{"formula": "Y₂RuNi", "sg": "P4/mmm", "xc": "rSCAN", "density of states within about 0.4 eV of the Fermi level [states/eV per atom]": 0.449}
{"formula": "TaNb₃Ni₂", "sg": "Fmm2", "xc": "PBEsol", "density of states within about 0.4 eV of the Fermi level [states/eV per atom]": 1.021, "shear modulus (Hill average) [GPa]": 70.81, "Young's modulus (Hill average) [GPa]": 191.4, "highest zone-centre vibration of the computed cell [cm⁻¹]": 325.9, "energy of mixing from Ta2Ni and Nb2Ni in the I4/mcm structure [meV/atom]": 0.521, "Poisson's ratio (Hill average)": 0.351}